First-principles data

According to r2SCAN+rVV10, TiSnS4 (space group P3m1) (-2% biaxial strain in the (0001) plane) has a volume of 20.9 Å³ per atom.

At the LDA level, RbBeAs (space group P-6m2, #187) shows a calculated band gap of 0.51 eV.

According to GGA-PBEsol, HfNb3Ru2N6 (space group P3m1, #156) has a volume of 10.6 Å³ per atom.

According to HSEsol, TiV5Sb2 (space group P-4m2, #115) has a volume of 14.6 Å³ per atom.